Ca<sub>2</sub>HfSe<sub>4</sub> (calcium hafnium selenide) (Pbam) / r²SCAN+rVV10 shifted to the HSE06 gap / n(0) 2.60 / high-frequency relative permittivity 6.76 / refractive index n (λ = 589 nm) 2.94 / double refraction at long wavelengths 0.114 / birefringence at a wavelength of 589 nm 0.397 / direct optical absorption onset E<sub>onset</sub> at 1 μm⁻¹ 2.18 eV
Pt(NH<sub>3</sub>)<sub>2</sub>(OH)Cl·H<sub>2</sub>O (P2<sub>1</sub>/c) / r²SCAN+rVV10 shifted to the HSE06 gap / n(0) 1.72 / high-frequency relative permittivity 2.94 / refractive index n (λ = 589 nm) 1.74 / double refraction at long wavelengths 0.079 / birefringence at a wavelength of 589 nm 0.088 / Abbe no. 42